Simulation summary

Task: estimate the HISS result for HgIn4As4Se (R3m).
Answer: computed smallest valence-to-conduction band gap at the same k-point 0.558 eV